First-principles data

Compound & Symmetry & Case & Method & Remark & Result & measured \\
\hline
CdPb$_3$SSe$_3$(010) & Cm & 8.4 Å film & HLE16 & - & E$_{vac}$ − E$_{VBM}$ 5.90 eV & - \\
RuBa$_3$NaO$_6$ & R-3c & Y$_{\mathrm{Ba}}$, 1 in 12 & DFT-r2SCAN & not the ground state & M$_{tot}$ per cell 11 μB; largest local magnetic moment (spin contribution) 1.662 μB & - \\
PtNa$_2$S$_2$(010) & Immm & 16.5 Å film & DFT-PBEsol & - & E$_{surf}$ 0.47 J/m^2 & - \\
In6N4PAs & P3m1 & C substituting for N (site 3 of 4), 1 in 12 & mBEEF & doubtful: it includes the strain energy of another functional's geometry & ΔE$_{sub}$ 2.07 eV & - \\
CuRb$_4$Si$_2$O$_7$ & P-1 & S$_{\mathrm{O}}$ (site 3 of 4), 1 in 14 & DFT-r2SCAN & - & M$_{tot}$ per cell 2 μB; largest local magnetic moment (spin contribution) 0.618 μB & - \\
Ni$_3$Sr$_2$(10-10) & P-3m1 & 10.5 Å film & r2SCAN+rVV10 & doubtful: the cells may be in different spin or electronic states, so their differences needn't come from the stated change & DOS within ~0.2 eV of E$_F$ 1.131 states/eV per atom & - \\
rhombohedral lanthanum chromite & - & Sr$_{\mathrm{La}}$, 1 in 8 & DFT-r2SCAN & - & calculated width of the largest electronic gap close to E$_F$ 2.276 eV; calculated E$_{LUMO}$ − E$_{HOMO}$ 0.000 eV & undoped LaCrO3 (Pnma): band gap 3.21 eV (powder) \\
Y4N2STeSe & Cm, #8 & - & PET-OMat-S+D3(BJ) (machine-learned potential) & - & Voigt–Reuss–Hill shear modulus 33.72 GPa; VRH Young's modulus 85.71 GPa; highest zone-center phonon frequency of the computed cell 644.6 cm⁻¹; VRH Poisson's ratio 0.271; polycrystalline P-wave velocity 4.577 km s⁻¹; isotropic aggregate V$_S$ 2.565 km s⁻¹ & - \\
Sn$_3$GaSc$_2$(001) & I4$_1$/amd & 15.1 Å film & DFT-PBEsol & - & DOS within ~0.2 eV of E$_F$ 0.532 states/eV per atom & - \\
AlCuPd$_2$ & I4/mmm & - & DFT-PBEsol & - & lowest zone-centre optic mode frequency (negative when imaginary) 121.5 cm⁻¹ & - \\
MgAs2O6 & P-31m & - & DFT-HSE06 & - & calculated lowest direct band-gap energy E$_{dir}$ 5.499 eV & - \\
VOF & P41212 & (001) surface, 6.1 Å film & MACE-MPA-0 (machine-learned potential) & - & E$_{surf}$ 1.39 J/m^2 & - \\